Computed values

* amorphous InGaZnO4, O atom (bonded to 1 In, 1 Ga and 1 Zn; 2.87 Å from the defect) at interstitial H (charge -1; as H on metal; nearest metals Ga at 1.6 Å, Ga at 2.1 Å, Zn at 3.3 Å, In at 3.3 Å and Ga at 3.3 Å): HSE06 on r2SCAN geometries (remark: such values missed their lab check; a learned potential made the glass; usually not the lowest form at this charge) ¹⁷O quadrupole coupling constant (C_Q) 5.03 MHz